| crystal | symmetry | theory | unsigned longitudinal piezoelectric modulus d in the c direction [pC/N] |
|---|---|---|---|
| Ca4Ga3Al3O12Te | P-43n | r2SCAN, for one domain at 0 K | 0.0 |
| Cs3InGe3Cl12 | R3m | r2SCAN+rVV10, for one domain at 0 K | 13.0 |